Al$_2$Ga$_2$InP$_5$ (100) (#119), slab thickness = 5.9 Å / HSE06 hybrid DFT / E$_{vac}$ − E$_{VBM}$ 5.69 eV
Ca2VO4, (010) film, about 14 Å thick (on the ordered crystal's own axes), with Mg for the outermost Ca / HSE06 hybrid DFT / net spin moment 0.14 μB/atom
SnZr$_2$S$_6$ (#164), neutral $\mathrm{Sn_{S}}$ defect (site 2 of 3), 36-atom cell, chemical potentials of the pure elements / PET-OMat-S+D3(BJ) (machine-learned potential) / formation enthalpy 1.65 eV
Ge$_3$Si (#59), neutral $\mathrm{V_{Si}}$ defect, Si-rich limit, 32-atom supercell / HSE06 hybrid DFT (remark: doubtful: it includes the strain energy of another functional's geometry) / formation enthalpy 3.37 eV